Re3Fe3Pt2 (Amm2), uniaxial [001] strain of -1.5% / PBEsol / first-shell Pt bond distance (max.) 2.727 Å / average Poisson strain 0.428 %
Pt3Ge2 (Cmcm), -1.2% uniaxial strain along [010] / PBEsol / first-shell Pt bond distance (max.) 2.927 Å / average Poisson strain 0.497 %
Cu2CoPtAl4 (Cmmm), (100) plane strained biaxially by +1% / PBEsol / first-shell Pt bond distance (max.) 2.994 Å / strain component in the direction normal to (100) -1.409 %
FeCoPtNi (Pmmm), uniaxial [010] strain of -1% / PBEsol / first-shell Pt bond distance (max.) 2.580 Å / average Poisson strain 0.386 %
CoPt2NiSi4 (Pm), uniaxial [001] strain of +1% / PBEsol / first-shell Pt bond distance (max.) 2.824 Å / average Poisson strain -0.317 %
PtSn4 (Ccce), +0.75% biaxial strain in the (001) plane / LDA / first-shell Pt bond distance (max.) 2.785 Å / strain component in the direction normal to (001) -0.604 %
PtIrGeSi (Pmn21), +1% uniaxial strain along [010] / PBEsol / first-shell Pt bond distance (max.) 3.001 Å / average Poisson strain -0.320 %
orthorhombic platinum silicide (Pnma), (010) plane strained biaxially by -0.75% / r2SCAN / first-shell Pt bond distance (max.) 2.925 Å / strain component in the direction normal to (010) 0.888 %